Simulation summary

[r²SCAN+rVV10] I4/mmm NbGa3(001) on Pnma NaMgF3(010): shortest distance across the interface = 2.35 Å, interfacial dipole = 1.33 eV
[r²SCAN+rVV10 with HSE06 band edges] orthorhombic ScGe (010)/tetragonal PdSe (001) contact (remark: this method failed a lab check: a barrier's change between two metals on one substrate): electron injection barrier = 0.0919 eV, hole injection barrier = 0.816 eV
[a dielectric-dependent hybrid+SOC] BaTiO₃–BiScO₃ heterointerface grown on AgNbO₃(001): hole barrier from the first layer into the second layer = -0.834 eV, calculated energy gap of the first layer = 3.20 eV, calculated energy gap of the second layer = 3.61 eV
[r2SCAN meta-GGA] Ti3C2 MXene (P63/mmc): formation energy per atom = -0.8 eV atom⁻¹
[r²SCAN+rVV10] 3R-CuCrO₂ (11̄02)/defect chalcopyrite ZnAl₂Te₄ (001), fit 3: work of interfacial separation = 0.889 J/m2, shortest distance across the interface = 1.76 Å, interfacial dipole = -1.26 eV
[r²SCAN+rVV10] ζ-Fe2N-type V₂C (010)/rhombohedral Ga₂O₃ (0001) (remark: this method failed a lab check: work of separation): work of interfacial separation = 2.38 J/m2
[r²SCAN+rVV10] body-centered cubic Mo (111)/tetragonal Dy₂O₂Te (103) (remark: this method failed a lab check: work of separation): work of interfacial separation = 1.76 J/m2
[HSE06 with r²SCAN's spin-orbit shift] monolayer MoS₂ stacked on monolayer ZrNCl: calculated energy gap of the bottom layer = 2.88 eV, calculated energy gap of the top layer = 2.07 eV
[r²SCAN with HSE06 band edges] Pd/InAlAs₂ (110) interface (remark: this method failed a lab check: a barrier's change between two contacts on one III–V crystal; this method failed a lab check: a barrier's change between two nitrides or other such compounds on Si or Ge): electron injection barrier = 0.626 eV, hole injection barrier = 0.734 eV
[r²SCAN+rVV10] Pm-3n Nb3Pt(110) on Fm-3m Cu(100), fit 4: work of interfacial separation = 3.87 J/m2, shortest distance across the interface = 2.64 Å, CPD = -0.428 eV
[r2SCAN meta-GGA] Tl/AlAs (001) interface: interfacial energy γ = 0.814 J/m2
[r²SCAN+rVV10 with HSE06 band edges] GaS monolayer on a VTe₂ electrode (remark: this method failed a lab check: a barrier's change between two contacts, against spectra): electron injection barrier = 1.21 eV, hole injection barrier = 2.06 eV